Computed values

With SevenNet-l3i5 (machine-learned potential), we obtain for the (001) surface of monoclinic InGaO3 (C2/m) (5.9 Å film) a surface energy of 1.02 J/m².